At the PBE0 level, orthorhombic barium titanate shows a calculated minimum direct energy gap of 4.701 eV. In the lab, BaTiO3 (tetragonal, P4mm) shows a smallest direct gap of 3.05 eV (single crystal, 298 K, from k^2 extrapolation, optical absorption edge).
According to PBE, MoSTe in R3m, #160 (P = 2 GPa) has a calculated minimum direct energy gap of 1.571 eV.
According to PBE, ScB2N3 in P3m1, #156 (in the unit cell of AlB2N3) has a calculated minimum direct energy gap of 1.522 eV.
At the r2SCAN level, α-NaFeO2-type sodium indate (in the unit cell of CuInO2) shows a calculated minimum direct energy gap of 1.739 eV. When unstrained NaInO2 (R-3m) is measured, the band gap is 3.9 eV (powder).
According to PBEsol, AlIn2N3 in P-3m1, #164 has a calculated minimum direct energy gap of 1.207 eV.
According to LDA, InGaAlP3 in Imm2 has a calculated minimum direct energy gap of 1.191 eV.
At the revPBE level, Tl6SiGeF14 in Cmmm, #65 (P = 4.5 GPa) shows a calculated minimum direct energy gap of 3.462 eV.
At the HSE06 level, ScCu2GaO4 in P-3m1, #164 (under biaxial strain of -1.5% in the (0001) plane) shows a calculated minimum direct energy gap of 3.552 eV.